Simulation summary

| crystal | symmetry | case | functional | remark | surface energy [J m-2] | experimental value |
|---|---|---|---|---|---|---|
| ZnSnN2 | P-6m2 | (11-20) surface, 5.4 Å film | LDA | - | 1.30 | - |
| CdO | Fm-3m | (001) surface, 14.1 Å film | PBEsol | - | 0.68 | CdO (Fm-3m): mean surface energy = 0.5 J/m² (rough surface enthalpy from heat of dissolution of powder, heat of solution calorimetry) |
| B4 MgSe (11-20) | - | 8.4 Å thick film | r²SCAN+D3(BJ) | doubtful: it includes the strain energy of another functional's geometry | 0.61 | - |
| TiTaAl₄ (010) | Amm2 | 5.9 Å thick film | PBEsol | - | 1.98 | - |
| TiPtSi2 | Pmc21 | (010) surface, 14.0 Å film | r²SCAN | doubtful: it includes the strain energy of another functional's geometry | 1.39 | - |
| Co₃Si₂ (11-20) | P-6m2 | 7.5 Å thick film | r²SCAN+rVV10 | doubtful: it includes the strain energy of another functional's geometry | 2.21 | - |
| Fe2PtPd | Pmmm | (110) surface, 4.3 Å film | PBEsol | - | 2.01 | - |
| Ta₂O₅ (010) | Pmmn | 19.5 Å thick film | r²SCAN | doubtful: it includes the strain energy of another functional's geometry | 0.81 | - |
| PbCdTe₂ (11-20) | R-3m | 8.7 Å thick film | r²SCAN+SOC | doubtful: it includes the strain energy of another functional's geometry | 0.17 | - |
| sphalerite (ZnS) | - | (110) face, 9.5 Å thick film | PBEsol | - | 0.53 | - |
| ZrTi₂C₃ (10-10) | P-3m1 | 5.5 Å thick film | PBE | - | 3.81 | - |
| KH2N | P42/ncm | (100) surface, 12.4 Å film | PBEsol+D3 | doubtful: it includes the strain energy of another functional's geometry | 0.34 | - |
| wurtzite AlN (11-20) | - | 7.8 Å thick film | PET-OMAD-S (machine-learned potential) | - | 2.37 | - |
| BaCO3 | Pnma | (001) surface, 17.7 Å film | PET-OMat-S+D3(BJ) (machine-learned potential) | - | 0.64 | - |
| HfC (0001) | P6₃/mmc | 7.0 Å thick film | PBEsol | doubtful: it includes the strain energy of another functional's geometry | 1.92 | HfC (phase not stated): mean surface energy = 2.13 J/m² (1723 K, multiphase equilibrium) |
| C54-TiSi₂ (001) | - | 6.4 Å thick film | WC | doubtful: it includes the strain energy of another functional's geometry | 2.13 | - |
| TiAl | P4/nmm | (100) surface, 5.6 Å film | LDA | doubtful: it includes the strain energy of another functional's geometry | 1.69 | - |
| CdHgSeTe (11-20) | P3m1 | 4.5 Å thick film | PBE | - | 0.10 | - |
| LuNi2Ge2 | I4/mmm | (100) surface, 6.0 Å film | PBE | - | 1.50 | - |
| BeGeAs2 | R3m | (11-20) surface, 3.8 Å film | LDA | - | 0.78 | - |
| PtPdGeSi (010) | Pmc2₁ | 12.2 Å thick film | PET-OMAD-S (machine-learned potential) | doubtful: the cell's symmetry or starting geometry may have kept it from a lower structure | 1.65 | - |
| HfTiVN₃ (010) | Imm2 | 6.5 Å thick film | r²SCAN | doubtful: it includes the strain energy of another functional's geometry | 1.74 | - |
| MoSi (001) | P2₁3 | 7.3 Å thick film | optB86b-vdW | doubtful: it includes the strain energy of another functional's geometry | 2.52 | - |
| FeCo₄ (100) | C2/m | 7.1 Å thick film | SevenNet-0 (machine-learned potential) | - | 2.23 | - |
| Cu3Ni | Pm-3m | (111) surface, 4.1 Å film | AM05 | - | 2.24 | - |
| L10 PtZn (110) | P4/mmm | 12.2 Å thick film | MACE-MPA-0 (machine-learned potential) | - | 1.46 | - |
| PdNiB (100) | Pmn2₁ | 7.7 Å thick film | LDA | doubtful: it includes the strain energy of another functional's geometry | 2.49 | - |
| TiMoSi₄ (110) | F222 | 8.2 Å thick film | PBE | - | 2.29 | - |
| scheelite-type PbWO₄ (001) | - | 9.0 Å thick film | r²SCAN | - | 0.38 | - |
| trigonal Te (0001) | - | 4.0 Å thick film | PBEsol | doubtful: it includes the strain energy of another functional's geometry | 0.48 | - |
| Hg₃SeTe₂ (11-20) | P3m1 | 4.5 Å thick film | PET-OMAD-S (machine-learned potential) | - | 0.13 | - |
| MnVO₄ (100) | Cmmm | 12.6 Å thick film | rev-vdW-DF2 | doubtful: it includes the strain energy of another functional's geometry | 0.93 | - |